Formula & Symmetry & Theory & Result & experimental value \\
\hline
Gd2O3 & Pnma & PBE & ρ_calc 7.95 g/cm³; signed distance to the hull of all other phases (positive above) 105 meV per atom; E_coh per atom 6.70 eV/atom & Gd2O3 (cubic D5_3, Ia-3): density 7.407 g/cm³ \\
As4BeGa2Sn & I-4 & HSE06 & calculated direct band gap 1.43 eV & - \\
CaF6Ti & Fm-3m & DD-r2SCANH & smallest vertical gap relative to the band gap E_g, both from DD-r2SCANH 0.00 eV & - \\
Lu3Co2Ir5B2 & Cm & r²SCAN & ρ_calc 15.24 g/cm³; signed distance to the hull of all other phases (positive above) 41 meV per atom; E_coh per atom 6.57 eV/atom; electronic density of states at the Fermi level N(E_F) 0.53 per eV per atom & - \\
BrF2Rb & I4/mcm & diffusion Monte Carlo on cohesion (with LDA's fixed nodes, against r2SCAN+rVV10) & DMC correction to E_coh -0.20 eV/atom & - \\
NOTa & Pca2_1 & HSE06 & calculated band gap 2.93 eV & NOTa (P21/c): band gap 2.5 eV \\
RbCoFeF7 & P4mm & r²SCAN & formation energy per atom -2.55 eV/atom & - \\
HSbSrZn & P3m1 & HSE06 & formation energy per atom -0.71 eV/atom & - \\